Computed values

crystal  space group  case  functional  result
WMoS4  P-6m2  -  HSE06  p-type Fermi surface complexity factor calculated with the HSE06 hybrid functional 1; density of states effective mass of holes calculated with the HSE06 hybrid functional 0.85 m₀; HSE06 hole effective mass along the lightest direction 0.62 m₀; maximum effective mass of holes over all directions with the HSE06 hybrid functional 0.99 m₀; minimum same-k energy spacing between the topmost valence band and the next near the valence band maximum in HSE06 0.28 eV; assured Nv*K* for holes (HSE06) 1
ordered W0.5Mo0.5Se2  P-6m2, No. 187  -  HSE06  p-type Fermi surface complexity factor calculated with the HSE06 hybrid functional 2.4; density of states effective mass of holes calculated with the HSE06 hybrid functional 0.99 m₀; HSE06 hole effective mass along the lightest direction 0.37 m₀; minimum same-k energy spacing between the topmost valence band and the next near the valence band maximum in HSE06 0.34 eV; assured Nv*K* for holes (HSE06) 2.4; assured hole density-of-states effective mass (HSE06) 0.99 m₀
LiGeBr3  R3c, No. 161  carriers: both  a calculation of masses (PBEsol's bands fitted to HSE06's, with spin-orbit coupling)  p-type Fermi surface complexity factor calculated with the HSE06 hybrid functional 1; assured Nv*K* for holes (HSE06) 1; minimum same-k energy spacing between the topmost valence band and the next near the valence band maximum in HSE06 0.67 eV
Ba2CaWO6 (barium calcium tungsten oxide)  Fm-3m, No. 225  carriers: both  a calculation of masses (PBEsol's bands fitted to HSE06's, with spin-orbit coupling only for holes)  p-type Fermi surface complexity factor calculated with the HSE06 hybrid functional 4.7; assured Nv*K* for holes (HSE06) 4.7; minimum same-k energy spacing between the topmost valence band and the next near the valence band maximum in HSE06 0.00 eV
CaIn2N2  P63/mmc  carriers: both  HSE06  p-type Fermi surface complexity factor calculated with the HSE06 hybrid functional 9.4; assured Nv*K* for holes (HSE06) 9.4; minimum same-k energy spacing between the topmost valence band and the next near the valence band maximum in HSE06 0.50 eV; HSE06 mean effective mass m* of the heavier charge carrier 0.46 m₀
LiNbO3-type zinc tin trioxide  R3c, No. 161  -  HSE06  p-type Fermi surface complexity factor calculated with the HSE06 hybrid functional 3.5; density of states effective mass of holes calculated with the HSE06 hybrid functional 7.97 m₀; HSE06 hole effective mass along the lightest direction 2.89 m₀; maximum effective mass of holes over all directions with the HSE06 hybrid functional 5.56 m₀; minimum same-k energy spacing between the topmost valence band and the next near the valence band maximum in HSE06 0.01 eV; assured Nv*K* for holes (HSE06) 3.5